Computed values

ZnMnTeO6 in P-31c | r2SCAN+U | gap slope with pressure 13.1 meV/GPa | computed gap slope with log volume -1.87 eV | computed least direct gap slope with log volume -1.83 eV | log moment slope with log volume 0.29 | hydrostatic bulk modulus 143 GPa